Task: estimate the PET-OMat-S (machine-learned potential) result for tetragonal Ca₂SnS₂Se₂ [I4/mmm].
Answer: V/N 26.7 Å³ per atom

Q: What does MACE-MPA-0 (machine-learned potential) give for trigonal LaCu₂As₂ [P-3m1]?
A: The lowest zone-center optical phonon frequency (negative if imaginary) is 52.81 cm^-1.